Simulation summary

With DFT (PBE), we obtain for Ag1 Li5 O3 [R3̄m] a ΔH_f of -1.4 eV atom⁻¹.

With r2SCAN+U+rVV10, we obtain for Cr(OH)F2·H2O [P21] a ΔH_f of -1.9 eV atom⁻¹.

Calculations on Mn2Fe(CN)6 [P-31m] with r2SCAN meta-GGA yield a ΔH_f of 0.0 eV atom⁻¹.

With r2SCAN meta-GGA, we obtain for O8 P3 Rb1 [P3̄] a ΔH_f of -2.3 eV atom⁻¹.